Simulation summary

Crystal; Theory; Transition-state C–H bond length for the bond being broken [Å]; H-O bond length in the transition state (forming bond) [Å]; Imaginary frequency of the transition state (magnitude, rigid slab) [cm-1]; net Bader charge of the adsorbate at the transition state [e]; Zero-point energy correction to the forward activation energy [eV]
formation of cyclo[C(CHCH3)CHCHCHCH]* and OH* from adsorbed ethylcyclopentadienyl and O* on Ru(0001); rev-vdW-DF2; 1.41; 1.35; 1411; -1.06; -0.13
the reaction CH2CCH* + O* → CH2CC* + OH* on Mo(111); rev-vdW-DF2; 1.41; 1.31; 1526; -2.35; -0.09